First-principles data

According to r²SCAN, monoclinic Y4Pt3Ag (Pm, no. 6) has a single-crystal elastic constant C46 of 2.7 GPa. According to r²SCAN shifted to the HSE06 gap, orthorhombic K2LiGaAs2 (Cmce, no. 64) has a calculated onset–gap separation (E_onset − E_gap) of 0.15 eV, an E_onset (direct absorption, α = 10/μm) of 2.40 eV, a direct contribution to the absorption coefficient at 589 nm of 3.9 per μm and a theoretical maximum power conversion efficiency of a 0.5 μm thick solar cell from direct absorption of 26.3 %. According to r²SCAN, orthorhombic ZrTa3Ru4 (Pmmm, no. 47) has an atomic volume of 16 Å³/atom. At the r²SCAN level, tetragonal Fe3CoPt12 (P4/mmm, no. 123) shows a 3d orbital population per Fe atom (occupied states) of 6.4, a band center ε_3d − E_F of occupied Fe states of -4.17 eV, a 3d orbital population per Co atom (occupied states) of 7.5, a band center ε_3d − E_F of occupied Co states of -2.88 eV, a 5d orbital population per Pt atom (occupied states) of 9.0 and a band center ε_5d − E_F of occupied Pt states of -3.65 eV.